Computed values

Slack's formula on r2SCAN+rVV10's elastic constants gives SnAg2Se2S [Cmc21] a lattice thermal conductivity at 300 K by Slack's formula of 0.3 W/(m K).